crystal; space group; case; functional; remark; result
AgCu6; Immm; (110) face, 6.3 Å film; r²SCAN+SOC; -; computed energy band gap 0.00 eV
TiMo3S5Se3; Cm; -; GFN1-xTB (tight binding); doubtful: it relaxed to a cell whose proportions differ from the given one's by over 8%; density of states within about 0.4 eV of the Fermi energy 0.454 states/eV per atom
Ca3Al3Si2TaO14; P321; -; RS-DDH; -; "computed largest energy gap near the Fermi level 7.841 eV; computed energy separation between the highest filled and lowest empty states 7.841 eV"
WPt2Ni2; C2/m; (100) surface, 9.0 Å film; HSE06; -; computed energy band gap 0.00 eV
Sr2CaMg3; P4/mmm; (110) surface, 11.5 Å film; TASK; -; density of states within about 0.2 eV of the Fermi energy 0.726 states/eV per atom
FePt3Ga; C2/c; -; r²SCAN; -; computed energy band gap 0.00 eV
ordered Hf0.25Ti1.75N; Imm2; neutral N vacancy (site 2 of 3), 36-atom cell; r²SCAN+SOC; -; density of states within about 0.4 eV of the Fermi energy 0.528 states/eV per atom
Rh3CuGa4; I4/mmm; -; r²SCAN; -; "elastic constant C33 202.0 GPa; elastic constant C44 80.00 GPa; Hill-averaged Poisson ratio 0.343; polycrystalline P-wave velocity 5.082 km s⁻¹; polycrystalline transverse sound velocity 2.484 km s⁻¹; Debye temperature (elastic) 348.1 K"
PtNiZn3; C2/c; (001) face, 8.6 Å film; r²SCAN; -; density of states within about 0.2 eV of the Fermi energy 0.380 states/eV per atom
La2Ni3AuAs4; P-4m2; neutral Au vacancy, 40-atom cell, from the pure elements; HSE06; doubtful: it includes the strain energy of another functional's geometry; formation enthalpy 0.09 eV
Ta3Ga2N; P4132; (001) face, 7.0 Å film; r²SCAN; -; "mean nearest-neighbor separation 2.258 Å; separation of the film's two opposite outermost atomic planes 6.238 Å; min. internuclear distance 1.956 Å"
HfTiAs; I4/mmm; -; LDA (VWN); -; density of states within about 0.4 eV of the Fermi energy 0.570 states/eV per atom